First-principles data

MACE-MPA-0+D3(BJ) (machine-learned potential) gives monoclinic NaK3Te4O10 (Pm, #6) a ΔHf of -1.42 eV/atom.
r2SCANh gives hexagonal SiSn (P6_3mc, #186) (+2% biaxial strain in the (0001) plane) a calculated band-gap energy of 0.65 eV.
SOGGA11 gives trigonal HgCd3STe3 (P3m1, #156) (-0.5% uniaxial strain along [11-20]) a V/N of 35.5 A^3/atom.
CHGNet 0.3.0 (machine-learned potential) gives tetragonal MnCuAs (P4/nmm, #129) (-3% biaxial strain in the (001) plane) (remark: not the ground state) a wavenumber of the lowest-lying optical phonon at the Brillouin zone centre (negative if imaginary) of 44.40 cm⁻¹.
r2SCAN meta-GGA predicts that MgHgS2 (Pmc21) has a harmonic average of the effective mass of holes over crystal directions of 0.567 m_e and an energy difference ΔE with respect to the R-3m phase of -35.61 meV atom⁻¹.
HSE06 hybrid DFT predicts that tetragonal RuWHf2 (P4/mmm, #123) (remark: doubtful: it includes the strain energy of another functional's geometry) has a ΔHf of -0.33 eV/atom.
N12 predicts that tetragonal Zn8SeTe7 (P-42m, #111) has a V/N of 27.5 A^3/atom.
rev-vdW-DF2 gives cubic GaInZr6 (Pm-3, #200) a calculated band-gap energy of 0.00 eV.
DFT-LDA predicts that tetragonal Mn3Al2Nb (P4/mmm, #123) has a net spin moment of 0.59 Bohr magnetons per atom.
HISS+SOC gives orthorhombic Na2ZnCl4 (sodium tetrachlorozincate) (Cmmm, #65) a calculated band-gap energy of 6.41 eV.
GGA-PBEsol predicts that hexagonal NbS (niobium(II) sulfide) (P-6m2, #187) has a Debye temperature from elastic constants of 532.0 K.
DFT-LDA predicts that rhombohedral WCd2MgO6 (R3, #146) (at 2.5 GPa) has a calculated band-gap energy of 2.46 eV.
GGA-PBEsol gives orthorhombic La2SeS3 (Imm2, #44) a V/N of 26.0 A^3/atom.
DFT-LDA gives monoclinic SnHgLi2SeTe3 (Cm, #8) a harmonic average of the effective mass of holes over crystal directions of 0.235 m_e.
r2SCAN meta-GGA predicts that cubic GaMo6Si (Pm-3, #200) has a λe-ph of 0.457 and an electron mean free path at room temperature of 6.151 nm.
r2SCAN meta-GGA gives SrMoF6 (P312) (+1.6% biaxial strain in the (11-20) plane, other dimensions held) a net spin moment of 0.25 Bohr magnetons per atom.